DFT results

We ran DFT-PBEsol on HfGeSi₂O₈ (space group I4̄m2) and found that its lattice constant a is 6.393 Å, its c lattice constant is 5.996 Å, its mass per unit volume is 5.898 g/cm³, its mean NN distance is 1.707 Å and its Si–neighbour distance averaged over the 4 closest atoms is 1.643 Å. We ran DFT (r2SCAN) on N substituting for O (4-fold site) in Ba2SrSn3O9 (space group P-3m1) (1 in 18) and found that its substitutional energy is 5.1 eV. We ran hybrid DFT (HSE06) on InAlAsSb (112̄0) (space group P3m1) (10.8 Å thick layer) and found that its calculated E_g is 1.6 eV. Measurements on TiN (Fm-3m) find a work function of 3.74 eV (approximate value). When TiN (001) (10.6 Å thick layer) is calculated with DFT (LDA), the WF is 3.2 eV. We ran DFT-PBE on HfVO₄ (010) (space group Pc) (9.9 Å thick layer) and found that its magnetization M is 0.2 μB per atom. We ran AM05 on Pb substituting for Zr in Zr2CSe (space group R-3m) (1 in 14) (remark: doubtful: it includes the strain energy of another functional's geometry) and found that its substitutional energy is 4.7 eV. We ran DFT-PBEsol on wolframite-type ScTaO₄ (space group P2/c) and found that its mass per unit volume is 6.917 g/cm³, its mean NN distance is 1.955 Å, its lattice constant a is 4.804 Å, its b-axis length is 5.679 Å, its c lattice constant is 5.104 Å and its angle between the a and c axes of the conventional cell is 91.44 deg. When a two-dimensional (2D) nanosheet of GeBi₂Se₂Te₂ (space group R3m) (number of layers: 2) is calculated with rev-vdW-DF2, the calculated E_g is 0.0 eV. When B3 AlP (110) (9.7 Å thick layer) is calculated with HSE06@PBE, the ionization potential is 6.2 eV. We ran DFT-PBE on the (010) surface of Zr3TiN2 (space group Amm2) (11.5 Å film) and found that its mean NN distance is 2.178 Å, its separation of the film's two opposite outermost atomic planes is 10.50 Å and its shortest interatomic distance is 2.097 Å. We ran DFT-PBEsol on the Ba(Cs) defect in beta-CsCl (1 of 16 replaced) and found that its substitutional energy is 0.7 eV. We ran DFT-PBEsol on chalcopyrite BeSnP₂ (110) (9.5 Å thick layer) and found that its ionization potential is 5.2 eV.